compound & space group & theory & result \\
\hline
BaHo2O4 & Pnma & the study of doping limits (r2SCAN, against HSE06's band edges) & E_C − E_F at the n-type doping limit 0.12 eV; p-type doping limit above the VBM 0.65 eV \\
tetragonal ordered In₀.₅Al₀.₅P & P4̄m2 & the study of doping limits (r2SCAN, against HSE06's band edges) & E_C − E_F at the n-type doping limit -0.26 eV; p-type doping limit above the VBM -0.17 eV; lower of the n-type and p-type doping limits -0.26 eV \\
monoclinic ordered Ga₀.₂₅Al₀.₇₅N & Pm & the study of doping limits (r2SCAN, against HSE06's band edges) & E_C − E_F at the n-type doping limit -0.07 eV; p-type doping limit above the VBM 0.23 eV; lower of the n-type and p-type doping limits -0.07 eV \\
tetragonal Cd₂OSe & I4̄2d & the study of doping limits (r2SCAN, against HSE06's band edges) & E_C − E_F at the n-type doping limit -1.77 eV; p-type doping limit above the VBM 0.23 eV \\
monoclinic SiS₂ & P2₁/c & the study of doping limits (r2SCAN+rVV10, against HSE06's band edges) & E_C − E_F at the n-type doping limit -0.02 eV; p-type doping limit above the VBM -0.34 eV \\
rhombohedral CdAl₄P₄Se & R3m & the study of doping limits (r2SCAN+rVV10, against HSE06's band edges) & E_C − E_F at the n-type doping limit 0.172 eV; p-type doping limit above the VBM 0.67 eV \\
trigonal SrMg₂N₂ & P3̄m1 & the study of doping limits (r2SCAN, against HSE06's band edges) & E_C − E_F at the n-type doping limit 0.22 eV; p-type doping limit above the VBM 0.43 eV; lower of the n-type and p-type doping limits 0.22 eV \\
tetragonal KInTe₂ & I4/mcm & the study of doping limits (r2SCAN+rVV10, against HSE06's band edges) & E_C − E_F at the n-type doping limit -0.401 eV \\
monoclinic Cu₂ZnGeTe₂Se₂ & C2 & the study of doping limits (r2SCAN, against HSE06's band edges) & E_C − E_F at the n-type doping limit 0.39 eV; p-type doping limit above the VBM -0.10 eV \\
rhombohedral BaTiO3 & R3m & the study of doping limits (r2SCAN, against HSE06's band edges) & E_C − E_F at the n-type doping limit -0.58 eV; p-type doping limit above the VBM 1.06 eV \\
rhombohedral NaBa₃TaO₆ & R3̄c & the study of doping limits (r2SCAN, against HSE06's band edges) & E_C − E_F at the n-type doping limit 0.13 eV; p-type doping limit above the VBM 0.82 eV \\
monoclinic NiP₂ & C2/c & the study of doping limits (r2SCAN, against HSE06's band edges) & E_C − E_F at the n-type doping limit -1.16 eV; p-type doping limit above the VBM -0.78 eV; lower of the n-type and p-type doping limits -1.16 eV \\